Calculated properties

Q: What does PBE0@PBE give for the (111) surface plane of diamond (C) (H-terminated 18.5 Å slab)?
A: The theoretical E<sub>g</sub> is 3.9 eV.
Measurements on bulk C (diamond, Fd-3m) find a band gap of 5.4 eV (300 K).

Q: What does WC give for a neutral In vacancy (site 3 of 4) in In4AlPAs4 [Cm] (30-atom cell) (remark: doubtful: the moment doesn't fit the electron count, so bands are partly filled on this k-mesh)?
A: The net magnetic moment of the simulation cell (spin only) is 0.697 μB and the maximum local spin moment is 0.220 μB.